{"compound": "otherwise H-covered Si(110)", "system": "reaction BH3(g) → BH2* + H* (dissociative adsorption) at two bonded surface atoms (bare Si and bare Si), 1.25 nm² cell", "method": "HSE06-D3(BJ)//r2SCAN+rVV10", "remark": "not checked against measurements", "reaction energy relative to the separated reactants [eV]": -2.18}